First-principles data

monoclinic GeSiC [Cm, monoclinic], neutral missing C atom (site 1 of 2), 36-atom cell, μi = μi(pure element) by MACE-MPA-0 (machine-learned potential) (remark: doubtful: it relaxed to a cell whose proportions differ from the given one's by over 8%) => E_f 0.22 eV
C14 YbOs2, neutral missing Os atom (12-fold site), 36-atom supercell by r2SCAN meta-GGA => average outward relaxation of the first-neighbor shell around the defect -0.013 Å, greatest distance moved by any host atom 0.124 Å
Mn5Si3-type Zr5Si3 [P63/mcm, hexagonal] by r²SCAN+SOC => density of states N(E) averaged over approximately EF ± 0.4 eV 0.468 states/eV per atom
triclinic Ta2W5MoN8 [P1, triclinic], neutral missing W atom (site 2 of 5), 32-atom cell, μi = μi(pure element) by HSE06 hybrid DFT (remark: doubtful: it includes the strain energy of another functional's geometry) => E_f -2.24 eV